Simulation summary

| compound | symmetry | functional | result |
|---|---|---|---|
| AgPb2BS4 | I-42m | r²SCAN+rVV10 | ρ 6.68 g cm⁻³; energy above the lowest-energy combination of other phases 132 meV per atom; atomisation energy per atom 3.90 eV/atom |
| Fe2ReO6 | P42/mnm | r²SCAN+rVV10 | volume per atom 10.4 A^3/atom |